First-principles data

When a single H adatom on Au(111) is calculated with r2SCAN+rVV10, the adatom–Au bond length (shortest) at the most stable site is 1.89 Å, the Δz from the clean surface's topmost atom, at the most stable binding site is 0.82 Å, the Bader charge q in the most favorable site is -0.07 e, the abs(μ_spin) on the adatom (Hirshfeld, lowest site) is 0.00 μB and the hcp−fcc hollow-site energy difference is 0.023 eV.